{"compound": "rhombohedral IrLaO6Rb3", "space_group": "R-3c, no. 167", "method": "DFT-r2SCAN", "Wulff-shape surface energy Σγ_hkl A_hkl/ΣA_hkl [J/m^2]": 0.43, "area fraction of the dominant facet family in the Wulff shape [%]": 69, "equilibrium crystal shape (ECS) flatness": 1, "elongation of the equilibrium morphology": 2.83, "Wulff shape sphericity Ψ": 0.82, "E_f of a 5 nm nanoparticle [eV per atom]": -1.775}
{"compound": "tetragonal neodymium oxide bromide", "space_group": "P4/nmm, no. 129", "system": "face: (0 0 1)", "method": "r2SCAN+rVV10", "Wulff-shape surface energy Σγ_hkl A_hkl/ΣA_hkl [J/m^2]": 0.47, "area fraction of the dominant facet family in the Wulff shape [%]": 66, "equilibrium crystal shape (ECS) flatness": 4.66, "elongation of the equilibrium morphology": 1, "Wulff shape sphericity Ψ": 0.65, "E_f of a 5 nm nanoparticle [eV per atom]": -3.101}
{"compound": "tetragonal Ge4K2Ni4Sr", "space_group": "I4/mmm, no. 139", "method": "r2SCAN+rVV10", "Wulff-shape surface energy Σγ_hkl A_hkl/ΣA_hkl [J/m^2]": 0.29, "area fraction of the dominant facet family in the Wulff shape [%]": 77, "equilibrium crystal shape (ECS) flatness": 6.6, "elongation of the equilibrium morphology": 1, "Wulff shape sphericity Ψ": 0.54, "E_f of a 5 nm nanoparticle [eV per atom]": -0.228}
{"compound": "orthorhombic CsCuKO4P", "space_group": "P212121, no. 19", "method": "DFT-r2SCAN", "remark": "with most of the surface rearranged", "Wulff-shape surface energy Σγ_hkl A_hkl/ΣA_hkl [J/m^2]": 0.24, "area fraction of the dominant facet family in the Wulff shape [%]": 56, "equilibrium crystal shape (ECS) flatness": 1.04, "elongation of the equilibrium morphology": 1.22, "Wulff shape sphericity Ψ": 0.84, "E_f of a 5 nm nanoparticle [eV per atom]": -1.981}
{"compound": "triclinic AsB7O12", "space_group": "P-1, no. 2", "method": "DFT-r2SCAN", "remark": "with most of the surface rearranged", "Wulff-shape surface energy Σγ_hkl A_hkl/ΣA_hkl [J/m^2]": 0.22, "area fraction of the dominant facet family in the Wulff shape [%]": 36, "equilibrium crystal shape (ECS) flatness": 1.14, "elongation of the equilibrium morphology": 1.7, "Wulff shape sphericity Ψ": 0.76, "E_f of a 5 nm nanoparticle [eV per atom]": -2.330}
{"compound": "monoclinic As4K5", "space_group": "P21, no. 4", "method": "r2SCAN+rVV10", "remark": "with most of the surface rearranged", "Wulff-shape surface energy Σγ_hkl A_hkl/ΣA_hkl [J/m^2]": 0.26, "area fraction of the dominant facet family in the Wulff shape [%]": 25, "equilibrium crystal shape (ECS) flatness": 1.25, "elongation of the equilibrium morphology": 1.28, "Wulff shape sphericity Ψ": 0.91, "E_f of a 5 nm nanoparticle [eV per atom]": -0.418}
{"compound": "cubic CHf2", "space_group": "Fd-3m, no. 227", "method": "DFT-r2SCAN", "Wulff-shape surface energy Σγ_hkl A_hkl/ΣA_hkl [J/m^2]": 2.17, "equilibrium crystal shape (ECS) flatness": 1, "elongation of the equilibrium morphology": 1, "E_f of a 5 nm nanoparticle [eV per atom]": -0.467}
{"compound": "tetragonal BaC2Ni", "space_group": "P4/nmm, no. 129", "method": "DFT-PBEsol", "Wulff-shape surface energy Σγ_hkl A_hkl/ΣA_hkl [J/m^2]": 0.54, "area fraction of the dominant facet family in the Wulff shape [%]": 74, "equilibrium crystal shape (ECS) flatness": 1, "elongation of the equilibrium morphology": 1.95, "Wulff shape sphericity Ψ": 0.82, "E_f of a 5 nm nanoparticle [eV per atom]": 0.103}
{"compound": "hexagonal As2CuF2GaLa4", "space_group": "P63/mmc, no. 194", "method": "DFT-r2SCAN", "Wulff-shape surface energy Σγ_hkl A_hkl/ΣA_hkl [J/m^2]": 0.82, "area fraction of the dominant facet family in the Wulff shape [%]": 35, "equilibrium crystal shape (ECS) flatness": 1.49, "elongation of the equilibrium morphology": 1, "Wulff shape sphericity Ψ": 0.90, "E_f of a 5 nm nanoparticle [eV per atom]": -1.905}
{"compound": "rhombohedral AlF6Sc", "space_group": "R-3, no. 148", "method": "DFT-r2SCAN", "Wulff-shape surface energy Σγ_hkl A_hkl/ΣA_hkl [J/m^2]": 0.86, "area fraction of the dominant facet family in the Wulff shape [%]": 62, "equilibrium crystal shape (ECS) flatness": 1, "elongation of the equilibrium morphology": 1.04, "Wulff shape sphericity Ψ": 0.90, "E_f of a 5 nm nanoparticle [eV per atom]": -3.975}
{"compound": "hexagonal B10InNb2S2Ti4", "space_group": "P-6m2, no. 187", "method": "DFT-r2SCAN", "Wulff-shape surface energy Σγ_hkl A_hkl/ΣA_hkl [J/m^2]": 0.80, "area fraction of the dominant facet family in the Wulff shape [%]": 78, "equilibrium crystal shape (ECS) flatness": 7.46, "elongation of the equilibrium morphology": 1, "E_f of a 5 nm nanoparticle [eV per atom]": -0.894}
{"compound": "BaZrP2", "space_group": "R-3m", "method": "DFT-r2SCAN", "Wulff-shape surface energy Σγ_hkl A_hkl/ΣA_hkl [J/m^2]": 0.51, "area fraction of the dominant facet family in the Wulff shape [%]": 98, "equilibrium crystal shape (ECS) flatness": 1, "elongation of the equilibrium morphology": 1.11, "Wulff shape sphericity Ψ": 0.81, "E_f of a 5 nm nanoparticle [eV per atom]": -1.241}
{"compound": "MnFe3BAs2", "space_group": "P42/m", "method": "DFT-r2SCAN", "Wulff-shape surface energy Σγ_hkl A_hkl/ΣA_hkl [J/m^2]": 0.83, "area fraction of the dominant facet family in the Wulff shape [%]": 72, "equilibrium crystal shape (ECS) flatness": 1, "elongation of the equilibrium morphology": 1.74, "Wulff shape sphericity Ψ": 0.83, "E_f of a 5 nm nanoparticle [eV per atom]": -0.068}
{"compound": "monoclinic tantalum trisulphide", "space_group": "P21/m, no. 11", "method": "r2SCAN+rVV10", "Wulff-shape surface energy Σγ_hkl A_hkl/ΣA_hkl [J/m^2]": 0.39, "area fraction of the dominant facet family in the Wulff shape [%]": 55, "equilibrium crystal shape (ECS) flatness": 2.43, "elongation of the equilibrium morphology": 2.15, "Wulff shape sphericity Ψ": 0.70, "E_f of a 5 nm nanoparticle [eV per atom]": -0.886}
{"compound": "triclinic Ba2O12Re2W", "space_group": "P-1, no. 2", "method": "DFT-r2SCAN", "Wulff-shape surface energy Σγ_hkl A_hkl/ΣA_hkl [J/m^2]": 0.19, "area fraction of the dominant facet family in the Wulff shape [%]": 60, "equilibrium crystal shape (ECS) flatness": 3.06, "elongation of the equilibrium morphology": 1.22, "Wulff shape sphericity Ψ": 0.71, "E_f of a 5 nm nanoparticle [eV per atom]": -2.370}
{"compound": "MgV2O6", "space_group": "Pbca", "method": "r2SCAN+U", "Wulff-shape surface energy Σγ_hkl A_hkl/ΣA_hkl [J/m^2]": 0.48, "area fraction of the dominant facet family in the Wulff shape [%]": 80, "equilibrium crystal shape (ECS) flatness": 1.04, "E_f of a 5 nm nanoparticle [eV per atom]": -2.482}